Calculated properties

## gas-phase dissociation InMe2(CH2Ph)⁻ → InMe(CH2Ph) + CH3⁻
ωB97M-V//ωB97X-D3(BJ) results
remark: not checked against measurements
D(0 K): 3.19 eV

## the gas-phase dissociation MoMeCl5⁺ (rearranged) → MoMeCl4⁺ (rearranged) + Cl
ωB97M-V//ωB97X-D3(BJ) results
remark: not checked against measurements
D(0 K): 2.39 eV

## dissociation of gas-phase HfS⁺ into Hf⁺ and S
ωB97M-V//ωB97X-D3(BJ) results
remark: not checked against measurements; includes a large, rough spin-orbit shift; spin-contaminated; an atom's spin-orbit lowering may be too small
D(0 K): 4.61 eV

## OH⁺ formation by elimination of neutral ZrO(OH) from gas-phase ZrO(OH)₂⁺
ωB97M-V//ωB97X-D3(BJ) results
remark: not checked against measurements
D(0 K): 8.95 eV

## gas-phase dissociation YH(NHMe)2⁺ → YH(NHMe) + NHMe⁺ (rearranged)
ωB97M-V//ωB97X-D3(BJ) results
remark: not checked against measurements
D(0 K): 2.25 eV

## gas-phase fragmentation of the VOF₃⁻ anion to VOF₂⁻ and atomic fluorine
ωB97M-V//ωB97X-D3(BJ) results
remark: not checked against measurements; unsure, as CCSD(T) disagrees
D(0 K): 5.43 eV

## the gas-phase dissociation AsH2(OtBu)⁺ → AsH2⁺ + OtBu
ωB97M-V//ωB97X-D3(BJ) results
remark: not checked against measurements; the ion is at best metastable
D(0 K): 3.36 eV

## gas-phase dissociation AlMeF2⁺ → AlF2 + CH3⁺
ωB97M-V//ωB97X-D3(BJ) results
remark: not checked against measurements
D(0 K): 2.70 eV